an As vacancy with added F near the interface of pseudomorphic In0.5Ga0.5As on InP(001), 0.8 Å into the In0.5Ga0.5As from interface 1; HSE06 (remark: one site in one model; its depth differs with its charge; not checked against measurements); energy change upon passivation, with atoms supplied by or released as F$_{2}$ molecules and the Fermi energy at the center of the In$_{0.5}$Ga$_{0.5}$As bandgap (negative when exothermic) -3.96 eV; defect passivation reaction energy from HF evolving 1/2 H$_{2}$, exothermic negative, E$_{F}$ at midgap of In$_{0.5}$Ga$_{0.5}$As -1.06 eV
oxygen-vacancy–fluorine complex near the interface of an amorphous HfO$_{2}$ film on amorphous InGaZn$_{4}$O$_{7}$, 0.2 Å into the amorphous HfO2 from interface 1; r2SCAN (remark: one site in one model; the defect moves or rebonds away from this site; a lower structure may be missing; its depth differs with its charge; not checked against measurements); reaction energy of passivation with F$_{2}$ as the atomic reservoir, E$_{F}$ at midgap of amorphous InGaZn$_{4}$O$_{7}$ (negative if exothermic) -2.55 eV; ΔE$_{pass}$ for HF → passivated defect + 1/2 H$_{2}$, E$_{F}$ at midgap of a-InGaZn$_{4}$O$_{7}$ (negative = exothermic) 0.27 eV
(V_O + F) near the interface of amorphous Al$_{2}$O$_{3}$ with overlying orthorhombic Hf$_{0.5}$Zr$_{0.5}$O$_{2}$(100), 0.7 Å into the amorphous Al2O3 from interface 1; r2SCAN (remark: one site in one model; a lower structure may be missing; not checked against measurements); defect passivation reaction energy, F$_{2}$ molecule chemical-potential reference, exothermic negative, E$_{F}$ at midgap of orthorhombic Hf$_{0.5}$Zr$_{0.5}$O$_{2}$ -4.86 eV; passivation reaction energy (negative if exothermic) from HF, releasing 1/2 H2 (Fermi level at mid-gap of orthorhombic Hf0.5Zr0.5O2) -2.04 eV
N dangling bond (backed by two Si) with added F near the interface of nitrided SiO2 on Si0.75Ge0.25(110) strained to Si, 0.2 Å into the Si0.75Ge0.25 from interface 2; HISS (remark: one site in one model; the defect moves or rebonds away from this site; the site was built around H, so may be tight; a lower structure may be missing; not checked against measurements); energy change upon passivation, with atoms supplied by or released as F$_{2}$ molecules and the Fermi energy at the center of the Si$_{0.75}$Ge$_{0.25}$ bandgap (negative when exothermic) -0.31 eV; defect passivation reaction energy from HF evolving 1/2 H$_{2}$, exothermic negative, E$_{F}$ at midgap of Si$_{0.75}$Ge$_{0.25}$ 2.74 eV
an N dangling bond (backed by two Si) with added F near the interface of Si3N4 on Si(001), 0.4 Å into the amorphous Si3N4 from interface 1; HISS (remark: one site in one model; the defect moves or rebonds away from this site; the site was built around H, so may be tight; a lower structure may be missing; its depth differs with its charge; not checked against measurements); passivation reaction energy referenced to molecular F$_{2}$ (E$_{F}$ at Si mid-gap, negative = exothermic) 0.14 eV; passivation reaction energy ΔE$_{r}$ (products minus reactants, HF source, 1/2 H$_{2}$ by-product, E$_{F}$ at mid-gap of Si) 3.18 eV
nitrogen-vacancy–fluorine complex near the interface of HfO$_{2}$-capped GaN(0001), 1.5 Å into the GaN from interface 1, the Ga face, (0001), of GaN against HfO2; HSE06 (remark: one site in one model; the defect moves or rebonds away from this site; includes a wider rearrangement of the stack; not checked against measurements); energy change upon passivation, with atoms supplied by or released as F$_{2}$ molecules and the Fermi energy at the center of the GaN bandgap (negative when exothermic) -3.10 eV; defect passivation reaction energy from HF evolving 1/2 H$_{2}$, exothermic negative, E$_{F}$ at midgap of GaN -0.20 eV
oxygen-vacancy–fluorine complex near the interface of Al$_{2}$O$_{3}$-capped GaN(0001), 4.8 Å into the amorphous Al2O3 from interface 1, the Ga face, (0001), of GaN against Al2O3; r2SCAN (remark: one site in one model; a lower state of another sort isn't counted; a lower structure may be missing; not checked against measurements); energy change upon passivation, with atoms supplied by or released as F$_{2}$ molecules and the Fermi energy at the center of the GaN bandgap (negative when exothermic) -5.96 eV; defect passivation reaction energy from HF evolving 1/2 H$_{2}$, exothermic negative, E$_{F}$ at midgap of GaN -3.14 eV
an N dangling bond (backed by two Si) with added F near the interface of Si3N4 on the polar faces of GaN, 2.7 Å into the amorphous Si3N4 from interface 1, the Ga face, (0001), of GaN against Si3N4; HSE06 (remark: one site in one model; the site was built around H, so may be tight; a lower structure may be missing; the passivant doesn't stay bonded at the defect; the defect moves or rebonds away from this site; not checked against measurements); energy change upon passivation, with atoms supplied by or released as F$_{2}$ molecules and the Fermi energy at the center of the GaN bandgap (negative when exothermic) -1.33 eV; defect passivation reaction energy from HF evolving 1/2 H$_{2}$, exothermic negative, E$_{F}$ at midgap of GaN 1.58 eV
(V_O + F) near the interface of amorphous SiO$_{2}$ with overlying orthorhombic Hf$_{0.5}$Zr$_{0.5}$O$_{2}$(100), 0.3 Å into the orthorhombic Hf0.5Zr0.5O2 from interface 2; HISS (remark: one site in one model; the defect moves or rebonds away from this site; includes a wider rearrangement of the stack; not checked against measurements); defect passivation reaction energy, F$_{2}$ molecule chemical-potential reference, exothermic negative, E$_{F}$ at midgap of orthorhombic Hf$_{0.5}$Zr$_{0.5}$O$_{2}$ -3.84 eV; passivation reaction energy (negative if exothermic) from HF, releasing 1/2 H2 (Fermi level at mid-gap of orthorhombic Hf0.5Zr0.5O2) -0.80 eV
(V_O + F) near the interface of amorphous SiO$_{2}$ with overlying monoclinic HfO$_{2}$(001), 2.0 Å into the amorphous SiO2 from interface 1; HISS (remark: one site in one model; not checked against measurements); passivation reaction energy (negative if exothermic) exchanging atoms with F2 molecules (Fermi level at mid-gap of monoclinic HfO2) -4.75 eV; passivation reaction energy (negative if exothermic) from HF, releasing 1/2 H2 (Fermi level at mid-gap of monoclinic HfO2) -1.71 eV
W on Ga's site with added F near the interface of amorphous HfO2 on amorphous InGaZnO4, 2.8 Å into the amorphous InGaZnO4 from interface 1; HISS (remark: one site in one model; a lower state of another sort isn't counted; its depth differs with its charge; not checked against measurements); reaction energy of passivation with F$_{2}$ as the atomic reservoir, E$_{F}$ at midgap of amorphous InGaZnO$_{4}$ (negative if exothermic) -2.24 eV; ΔE$_{pass}$ for HF → passivated defect + 1/2 H$_{2}$, E$_{F}$ at midgap of a-InGaZnO$_{4}$ (negative = exothermic) 0.80 eV